Calculated properties

monoclinic hafnium oxide, S$_\text{O}$-H$_\text{i}$ pair, oxygen site having 3 hafnium neighbours, mean distance 2.08 Å, excess of spin-up over spin-down worth 0 μB at charge +3 and 1 μB at charge +2; DD-r2SCAN (remark: it has rearranged away from the named sites; one charge is never the lowest (negative U)); transition level above valence band (+3/+2): 2.68 eV; transition level below conduction band (+3/+2): 3.90 eV
corundum (alumina), C$_\text{O}$-V$_\text{O}$ pair, net magnetization 0 μB (q = +2), 1 μB (q = +1), metastable geometry for q = +1; HSE06 (remark: it has rearranged away from the named sites); transition level above valence band (+2/+1): 3.25 eV; transition level below conduction band (+2/+1): 4.86 eV
ZrO2 (P42/nmc), Y on Zr's site; DD-RSH-CAM (remark: this method missed its lab check); transition level above valence band (+1/-1): 2.14 eV; transition level below conduction band (+1/-1): 4.50 eV